First-principles data

DD-r2SCAN gives the (Li_Zn + F_i) complex in IGZO in P2/m (ordered-cation model, ground-state structure for each q) (remark: not checked against measurements) a relaxation volume (charge -1, Fermi level at the valence band top) of 6.6 Å³ and a relaxation volume (charge -1, Fermi level at the conduction band bottom) of 2.9 Å³. r2SCAN gives the (H_i + N_i) complex in wurtzite gallium(III) nitride in P63mc (energetically preferred configuration in each charge state) (remark: not checked against measurements) a relaxation volume (charge 0) of 13.8 Å³, a slope of the formation energy with tensile biaxial strain in the (001) plane (charge 0) of -297 meV/%, a slope of the formation energy with tensile strain under uniaxial stress along [100] (charge 0, minimum over orientations) of -140 meV/% and a slope of the formation energy with tensile strain under uniaxial stress along [100] (charge 0, maximum over orientations) of -29 meV/%. HSE06 gives the O_i defect in c-boron nitride (at the energy minimum of the migration path) (remark: not checked against measurements) a relaxation volume (charge 0) of 10.0 Å³. HSE06 predicts that the Sc_i defect in diamond cubic silicon in Fd-3m (energetically preferred configuration in each charge state) (remark: the spin is unsure) has a relaxation volume (charge +1, Fermi level at the valence band top) of 13.6 Å³, a relaxation volume (charge +1, Fermi level at the conduction band bottom) of 10.8 Å³, a slope of the formation energy with tensile biaxial strain in the (001) plane (charge +1, Fermi level at the valence band top) of -105 meV/%, a slope of the formation energy with tensile strain under uniaxial stress along [110] (charge +1, Fermi level at the valence band top, minimum over orientations) of -55 meV/% and a slope of the formation energy with tensile strain under uniaxial stress along [110] (charge +1, Fermi level at the valence band top, maximum over orientations) of -43 meV/%. PBEsol predicts that the Ir_W defect in bcc tungsten (remark: this method missed its lab check) has a relaxation volume of -1.3 Å³, a slope of the formation energy with tensile biaxial strain in the (110) plane of 31 meV/% and a slope of the formation energy with tensile strain under uniaxial stress along [100] of 12 meV/%. DD-r2SCAN predicts that the (B_C + N_C) complex in 4H-silicon carbide (energetically preferred configuration in each charge state) (remark: not checked against measurements) has a relaxation volume (charge +1, Fermi level at the valence band top) of 1.9 Å³, a relaxation volume (charge +1, Fermi level at the conduction band bottom) of 2.4 Å³, a slope of the formation energy with tensile biaxial strain in the (001) plane (charge +1, Fermi level at the valence band top) of -51 meV/%, a slope of the formation energy with tensile strain under uniaxial stress along [100] (charge +1, Fermi level at the valence band top, minimum over orientations) of -50 meV/% and a slope of the formation energy with tensile strain under uniaxial stress along [100] (charge +1, Fermi level at the valence band top, maximum over orientations) of 40 meV/%. HSE06 predicts that the Ba_Hf defect in monoclinic hafnia in P21/c (energetically preferred configuration in each charge state) (remark: not checked against measurements) has a relaxation volume (charge -2, Fermi level at the valence band top) of 20.0 Å³, a relaxation volume (charge -2, Fermi level at the conduction band bottom) of 19.9 Å³, a slope of the formation energy with tensile biaxial strain in the (001) plane (charge -2, Fermi level at the valence band top) of -446 meV/% and a slope of the formation energy with tensile strain under uniaxial stress along [100] (charge -2, Fermi level at the valence band top) of -194 meV/%. r2SCAN predicts that P on O's site in MgO in Fm-3m (in its lowest form at each charge) (remark: not checked against measurements) has a relaxation volume (charge +1, Fermi level at the valence band top) of 19.2 Å³ and a relaxation volume (charge +1, Fermi level at the conduction band bottom) of 29.0 Å³. r2SCAN predicts that the Tc_Al defect in 2H-aluminum nitride (energetically preferred configuration in each charge state) (remark: not checked against measurements) has a relaxation volume (charge +2, Fermi level at the valence band top) of 5.0 Å³, a relaxation volume (charge +2, Fermi level at the conduction band bottom) of 18.5 Å³, a slope of the formation energy with tensile biaxial strain in the (001) plane (charge +2, Fermi level at the valence band top) of 54 meV/% and a slope of the formation energy with tensile strain under uniaxial stress along [100] (charge +2, Fermi level at the valence band top) of 19 meV/%. r2SCAN gives off-center F on Si's site in TaSi2 in P6222 a relaxation volume (243-site supercell) of 2.8 Å³, a distance from the defect atom to the nearest Si atom of 1.80 Å, a displacement of the F defect atom from the center of its site of 0.98 Å and a Bader charge of the F defect atom of -0.92 e. r2SCAN predicts that the Sb_Si defect in cobalt monosilicide in P213 has a relaxation volume (216-site supercell) of 10.0 Å³, a distance from the defect atom to the nearest Co atom of 2.40 Å and a Bader charge of the Sb defect atom of 0.36 e. r2SCAN gives vanadium (V, which isn't a vacancy) on In's site in bixbyite In2O3 in Ia-3 (in its lowest form at each charge) (remark: not checked against measurements) a relaxation volume (charge +1, Fermi level at the valence band top) of -8.5 Å³ and a relaxation volume (charge +1, Fermi level at the conduction band bottom) of -3.1 Å³.